Computed values

At the rev-vdW-DF2 level, N(CH3)2 adsorbed on PtSi(011) with Si termination (axes b < a < c) (1.58 nm² cell) (remark: the surface itself rearranges) shows a work function (5.7 per nm²) of 3.19 eV and a mean Bader charge per adsorbate (5.7 per nm²) of -0.75 e.

At the rev-vdW-DF2 level, an adlayer of SiCl on Ni(111) (0.85 nm² cell) shows a work function (1.2 per nm²) of 5.27 eV, a mean Bader charge per adsorbate (1.2 per nm²) of 0.50 e, a work function (3.5 per nm²) of 5.13 eV, a mean Bader charge per adsorbate (3.5 per nm²) of 0.52 e, a work function (4.7 per nm²) of 5.15 eV and a mean Bader charge per adsorbate (4.7 per nm²) of 0.49 e.